## AlH₂F(ads) → AlH₂(ads) + F(ads) on Al-terminated NiAl(100)
r²SCAN+rVV10//rev-vdW-DF2 results
remark: this method puts whole depositions too far uphill
ΔE_r (each adsorbed species calculated separately): -0.10 eV

## bond-breaking step SiI₂N(CH₃)₂* → N(CH₃)₂* + SiI₂* on the Mo/Si-terminated (110) slab of tetragonal MoSi₂
r²SCAN+rVV10//rev-vdW-DF2 results
remark: not checked against measurements; an adsorbate has partly split
ΔE_r (each adsorbed species calculated separately): 0.62 eV

## the reaction CH3OH* → CH3O* + H* on Rh(111) precovered with 1.9 (MeCp) per nm², 1.57 nm² cell
optB88-vdW//rev-vdW-DF2 results
remark: not checked against measurements
ΔE_r (each adsorbed species calculated separately): -0.11 eV

## reaction Mo((CH₃)₃CN)2* → Mo((CH₃)₃CN)* + (CH₃)₃CN* on Si-terminated Mo₅Si₃(110)
r²SCAN+rVV10//rev-vdW-DF2 results
remark: this method puts whole depositions too far uphill
ΔE_r (each adsorbed species calculated separately): -0.27 eV

## bare (1̄11) surface of monoclinic HfO₂, etch step *HfBr + HBr(g) → *HfBr-Br + H (on 1 O), where Br is shared with Hf (HBr splitting its H-Br bond; once the site has reacted with 1 HBr), 1.31 nm² cell
RPBE//r²SCAN+rVV10 results
remark: not checked against measurements; other bonds change too; the product isn't quite the equation's
energy of the product relative to the separated reactants: -0.21 eV

## dissociation of adsorbed CH₃CHCH₂N(CH₃)CH₃ into adsorbed CH₃CHCH₂ and N(CH₃)₂ on the Al-terminated Ni₂Al₃(101̄1) surface
optB88-vdW//rev-vdW-DF2 results
remark: not checked against measurements
ΔE_r (each adsorbed species calculated separately): -0.94 eV

## OH-terminated anatase TiO₂(001) with 4.7 terminal OH groups per nm², reaction O-Ti(OiPr)3* → O-TiH(OiPr)2* + Me2C=O (β-hydride elimination; following O-H* + Ti(OiPr)4 → O-Ti(OiPr)3* + iPrOH; the grafted Ti is bonded to one O and one OH of the surface), 1.28 nm² cell
r²SCAN+rVV10 results
remark: not checked against measurements
reaction energy to the separated products: 2.68 eV
E_rxn to the isolated products, best site sampled: 2.18 eV
surface reaction energy excluding product desorption: 1.95 eV
energy of desorption of the gaseous product: 0.73 eV

## amorphous Zn2SiO4, reaction Si-O + NH3 → Si-NH2 + H-O of one molecule with one Si-O bond, at one 1.61 Å bond picked as typical, with the attacked Si bonded to 4 O, and the leaving O to 1 Si and 2 Zn at angles of 108° and 143° to the bond
rev-vdW-DF2 on r²SCAN+rVV10 geometries results
remark: the same calculation in r2SCAN+rVV10 missed its lab check on reaction energies; a learned potential made the glass; other bonds change too; the search is unsure in glasses with a metal; the attacked bond doesn't fully break
reaction energy ΔE referenced to the isolated molecule and the bare glass, negative if favorable: 1.05 eV

## step HBr* → Br* + H* on HfSi(210) (Si termination, axes b < c < a)
RPBE//rev-vdW-DF2 results
remark: not checked against measurements
ΔE_r (each adsorbed species calculated separately): -1.39 eV

## Si(111), with one H on each top Si atom, etch step (*Si)2Si(OH)2 + OH(g) → (*Si)Si(OH)3 + *Si• (OH• breaking the Si-Si back bond; once the site has reacted with 1 H2O), 1.15 nm² cell
HSE06-D3(BJ)//r²SCAN+rVV10 results
remark: not checked against measurements; the path was followed in a higher electronic state
energy of the product relative to the separated reactants: -2.76 eV

## clean Si(001)-2×1, strained by +1.5% in its plane, reaction Sb (adatom) + Si (top layer) → Sb (top layer) + Si (adatom) (an adatom's exchange into the top layer), 2.44 nm² cell
r²SCAN+rVV10 results
remark: not checked against measurements; a bare dimer is flat rather than buckled in some state; on this stretched face a flat dimer may be lower
reaction energy: -0.20 eV

## the reaction Pt(Cp)* → Pt(cyclo[CCHCHCHCH])* + H* on Pt(111)
r²SCAN+rVV10//rev-vdW-DF2 results
remark: this method puts whole depositions too far uphill; an adsorbate's ring lies on the surface, and has nearly left its metal
ΔE_r (each adsorbed species calculated separately): -0.05 eV

## reaction Ti(CH3CH(CH3)O)3* → TiO(CH3CH(CH3)O)2* + CH3CHCH3* on N/Ti-terminated TiN(100)
RPBE//rev-vdW-DF2 results
remark: this method puts whole depositions too far uphill
ΔE_r (each adsorbed species calculated separately): -0.48 eV

## cleavage of EtCp from Al(CH₃CH(CH₂)CH₃)2(EtCp)*, giving adsorbed Al(CH₃CH(CH₂)CH₃)2* and EtCp*, on Al/Ru-terminated RuAl(110)
optB88-vdW//rev-vdW-DF2 results
remark: this method puts whole depositions too far uphill; an adsorbate's ring lies on the surface, and has nearly left its metal
ΔE_r (each adsorbed species calculated separately): -0.30 eV

## amorphous SiO₂ with 4.1 F/nm², etch step (*O)SiF3 + CF3(g) → *O• + SiF3(CF3)(g) (CF3• breaking the last Si-O back bond, from the Si side; once the site has reacted with 2 HF), at a site where one Si atom starts bonded to F at 1.56, F at 1.57, F at 1.57, O at 1.60 Å, 1.45 nm² cell
HSE06-D3(BJ)//r²SCAN+rVV10 with a CCSD(T) cluster correction results
remark: not checked against measurements; one patch of a glass that a learned potential made; one site of one small amorphous model; other bonds change too; the surface is metastable, as it has a lower form
reaction energy at infinite separation of both reactants and products: 3.15 eV
ΔE from separated reactants to adsorbed products, prior to desorption: 2.64 eV
ΔE_des of the gaseous product: 0.51 eV

## amorphous SiO2 with one OH group to six Si (modelled as Si36O75H6), reaction Si-OH + H2S → Si-SH + H2O of one molecule with one Si-OH bond, at one 1.62 Å bond picked as typical, with the attacked Si bonded to 4 O, and the leaving O to 1 H and 1 Si at an angle of 114° to the bond
PBE0-D3(BJ) on r²SCAN+rVV10 geometries results
remark: the same calculation in r2SCAN+rVV10 missed its lab check on reaction energies; the glass is a bond-switching model
reaction energy (relative to the gas-phase molecule and pristine glass, by-product in the gas phase, negative if exothermic): 0.55 eV

## surface step CHCC* → CH* + C2* on aluminum/copper-terminated θ-CuAl₂(101)
r²SCAN+rVV10//rev-vdW-DF2 results
remark: not checked against measurements; the surface itself rearranges
ΔE_r (each adsorbed species calculated separately): 0.86 eV

## the reaction NH3* + I* → NH2* + HI* on Mo(110) precovered with 6.2 I per nm², 1.12 nm² cell
optB88-vdW//rev-vdW-DF2 results
remark: not checked against measurements
ΔE_r (each adsorbed species calculated separately): 1.58 eV

## the reaction Ti(Cp)* → Ti(cyclo[CCHCHCHCH])* + H* on Si/Ti-terminated Ti5Si3(0001)
rev-vdW-DF2 results
remark: this method puts whole depositions too far uphill; the program warned about an electronic state
ΔE_r (each adsorbed species calculated separately): -0.74 eV

## reaction NH₃(a) + F(a) → NH₂(a) + HF(a) on Ni/Si-terminated (010) NiSi (axis setting b < a < c)
RPBE//rev-vdW-DF2 results
remark: not checked against measurements
ΔE_r (each adsorbed species calculated separately): 1.42 eV

## the reaction Al(CH3O)* → Al* + CH3O* on Al-terminated D023-ZrAl3(110)
rev-vdW-DF2 results
remark: this method puts whole depositions too far uphill
ΔE_r (each adsorbed species calculated separately): -0.48 eV

## the reaction Me-amd* + O* → CH3NC(CH3)NCH2* + OH* on Co(0001), Me-amd: N,N'-dimethylacetamidinate
rev-vdW-DF2 results
remark: not checked against measurements
ΔE_r (each adsorbed species calculated separately): 0.23 eV

## reaction SiH₃Cl* → SiH₂Cl* + H* on Ru/Si-terminated CsCl-type RuSi(110) precovered with 14.4 Si per nm², 0.97 nm² cell
rev-vdW-DF2 results
remark: not checked against measurements; the surface itself rearranges
ΔE_r (each adsorbed species calculated separately): -0.41 eV

## Al₂O₃(0001) (α phase, bare surface), ligand transfer O* + BF3 → O-BF2* + F*, which hands F to a top Al atom (originally bonded to 3 O), 1.37 nm² cell
ωB97M-V//r²SCAN+rVV10 results
remark: not checked against measurements; other bonds change too
energy of the product relative to the separated reactants: -2.51 eV

## scission of surface-bound OCCH₂CO into surface-bound CH₂CO and CO on Ir(100)
optB88-vdW//rev-vdW-DF2 results
remark: not checked against measurements
ΔE_r (each adsorbed species calculated separately): -1.11 eV

## hydroxylated monoclinic ZrO₂(1̄11) with 4.5×10¹⁴ cm⁻² bridging OH groups, reaction O-Zr(NMe2)3* + OH → O-Zr(NMe2)2(OH)* + NMe2 (ligand's substitution by a radical; following O-H* + Zr(NMe2)4 → O-Zr(NMe2)3* + HNMe2; the grafted Zr is bonded to two O of the surface), 1.33 nm² cell
HSE06-D3(BJ)//r²SCAN+rVV10 results
remark: not checked against measurements
E_rxn (separated products vs. separated reactants): -1.76 eV

## amorphous Ta₂O₅ with a surface OH concentration of 4.7 per nm², reaction O-Hf(NMe2)3* + H2O → O-Hf(NMe2)2(OH)* + HNMe2 (co-reactant's ligand exchange; following O-H* + Hf(NMe2)4 → O-Hf(NMe2)3* + HNMe2; the grafted Hf is bonded to one O and one OH of the surface), 1.27 nm² cell
ωB97M-V//r²SCAN+rVV10 results
remark: not checked against measurements; one patch of a glass that a learned potential made; other bonds change too; the starting surface has a lower form
E_rxn (separated products vs. separated reactants): -1.29 eV
energy of the adsorbed products relative to the separated reactants, before desorption: -1.81 eV
energy of desorption of the gaseous product: 0.52 eV

## bare wurtzite ZnO(10-10), etch step *OH + *OH → *O + H2O(g) (H2O forming from OH and a neighbouring OH; once the site has reacted with 2 HBr), 1.34 nm² cell
RPBE//r²SCAN+rVV10 results
remark: not checked against measurements; the initial surface may have a lower form
reaction energy to separated products: 1.66 eV
reaction energy to the adsorbed final state, before desorption: 1.03 eV

## the reaction AlI3* + CuCl* → AlClI3* + Cu* on Al/Cu-terminated η2-CuAl(001) (axes b < c < a)
r²SCAN+rVV10//rev-vdW-DF2 results
remark: this method puts whole depositions too far uphill
ΔE_r (each adsorbed species calculated separately): 0.49 eV

## pristine InP(110) surface, etch step *InCl2 + Cl2(g) → *InCl2-Cl + Cl (on 1 P), where Cl is shared with In (Cl2 splitting its Cl-Cl bond; once the site has reacted with 2 Cl2), 1.47 nm² cell
rev-vdW-DF2//r²SCAN+rVV10 results
remark: not checked against measurements; the reference surface relaxed to a lower form
energy of the product relative to the separated reactants: -2.56 eV

## the reaction SiH2Cl2* → SiH2Cl* + Cl* on Co/Si-terminated CoSi(100) precovered with 1.9 (EtCp) per nm², 1.56 nm² cell
rev-vdW-DF2 results
remark: not checked against measurements; it may split as it lands
ΔE_r (each adsorbed species calculated separately): -0.09 eV

## H-containing amorphous SiBCN (8 at.% H, simulated as Si₂₈B₂₄N₅₄C₈H₁₀), reaction B-C + HBr → B-Br + H-C of one molecule with one B-C bond, at one 1.61 Å bond picked for a low transition state and for a low product, with the attacked B bonded to 2 N and 1 C, and the leaving C to 4 B at angles of 109°, 111° and 118° to the bond
PBE0-D3(BJ) on r²SCAN+rVV10 geometries results
remark: the same calculation in r2SCAN+rVV10 missed its lab check on reaction energies; the glass is a bond-switching model; this glass's gap and easiest reactions may be those of defects
reaction energy ΔE referenced to the isolated molecule and the bare glass, negative if favorable: -1.64 eV